We ran PBEsol on rescaled r²SCAN geometries on Br trapped at a vacancy of Ti in TiAl3 (I4/mmm) (remark: not checked against measurements) and found that its log10 of the vacancy concentration per host atom required to trap 50% of the Br at 100 °C is -50.3, its log10 of the vacancy concentration per host atom required to trap 50% of the Br at 400 °C is -27.9 and its log10 of the vacancy concentration per host atom required to trap 50% of the Br at 800 °C is -17.6.